First-principles data

- Ti6BAs2 (space group P-62m), on the lattice of Ti6BP2: GGA-PBEsol ρ$_{ph}$(300 K) in the ab plane 67.69 μΩ·cm, phonon contribution to the c-axis resistivity at room temperature 12.05 μΩ·cm, λ$_{ep}$ 0.124, electron mean free path (EMFP) at room temperature 11.48 nm
- delafossite copper(I) gallium oxide (space group No. 166): r²SCAN low-frequency dielectric constant 9.8
- PdCu6Ge (space group P-6m2): GGA-PBEsol (remark: without LO-TO splitting) maximum zone-center phonon frequency (no LO-TO splitting) 250 1/cm
- In$_{3}$Rh$_{2}$ (space group No. 164), -2.4% axial strain in the [0001] direction: HSE (remark: without LO-TO splitting) maximum zone-center phonon frequency (no LO-TO splitting) 218 1/cm